compound & symmetry & system & functional & result & measured \\
\hline
MgCa₃Ge₂Te₂O₁₄ & C2/m & - & G0W0 with spin-orbit coupling & calculated band gap 4.67 eV & - \\
RuNiTaB₂ & Imm2 & - & r2SCAN & bulk modulus 308 GPa & - \\
AlRbO₂ & Pbca & temperature: 300 & Boltzmann equation in PET-MAD, on a structure that the potential relaxed and DFT didn't & share of the lattice thermal conductivity that is tunnelling between modes at 300 K by the Boltzmann equation in a learned potential 56.32 %; share of the heat-carrying phonons' scattering that is by four-phonon collisions at 300 K by the Boltzmann equation in a learned potential 16.3 %; free path beyond which half of the heat is carried at 300 K by the Boltzmann equation in a learned potential 1.4 nm; lattice thermal conductivity along a at 300 K by the Boltzmann equation in a learned potential 1.74 W/(m K); lattice thermal conductivity along b at 300 K by the Boltzmann equation in a learned potential 2.03 W/(m K); lattice thermal conductivity along c at 300 K by the Boltzmann equation in a learned potential 1.93 W/(m K) & - \\
W3Si2O13 & R-3 & - & r2SCAN, of the electrons alone, at long wavelengths & refractive index 2.123; birefringence 0.328 & - \\
α-Pb₃O₆S & - & - & r2SCAN & energy of formation -1.47 eV per atom & formation enthalpy -334.4 kcal/mol, or -1.45 eV/atom (298 K) \\
CoBe₃CuO₅ & R3m & temperature: 300 & r2SCAN+U & lattice thermal conductivity in its best direction at 300 K by the Boltzmann equation in r2SCAN+U 152.51 W/(m K); mean lattice thermal conductivity with one isotope of each element at 300 K by the Boltzmann equation in r2SCAN+U 118.42 W/(m K); share of the heat-carrying phonons' scattering that is by four-phonon collisions at 300 K by the Boltzmann equation in r2SCAN+U 4.8 %; free path beyond which half of the heat is carried at 300 K by the Boltzmann equation in r2SCAN+U 78.2 nm; lattice thermal conductivity along a at 300 K by the Boltzmann equation in r2SCAN+U 152.51 W/(m K); lattice thermal conductivity along b at 300 K by the Boltzmann equation in r2SCAN+U 152.51 W/(m K) & - \\
SnTi₆Pb₂Sr₃O₁₈ & Amm2 & - & HSEsol & energy of formation -2.91 eV per atom & - \\
V₃Mg₂Pb₂AgO₁₂ & I4₁/acd & - & r2SCAN+U & bulk modulus 103 GPa & - \\
Sn₂TiO₄ & P4₂/mbc & gap: HSE06, wavelength: 248, period: 100, width: 30, height: 150 & r2SCAN with the gap of HSE06, with independent particles & film's refractive index n at 248 nm 2.51; film's extinction coefficient k at 248 nm 1.22 & - \\
W₃V & Fm3̄m & - & r2SCAN & spin polarisation of the current, negative for the minority spin 0.00 %; lowest plasma frequency of any direction 6.88 eV; highest plasma frequency of any direction 6.88 eV; resistivity times mean free path 9.3 10⁻¹⁶ Ω m²; resistivity times mean free path, along the best axis 9.3 10⁻¹⁶ Ω m²; resistivity times mean free path, along the worst axis 9.3 10⁻¹⁶ Ω m² & - \\
PbSeS & Ima2 & - & r2SCANh & volume 25.5 Å³ per atom & - \\
Bi₃PbLi₃Te₇ & R3 & - & r2SCAN & shear modulus 17 GPa; Young's modulus 42 GPa & - \\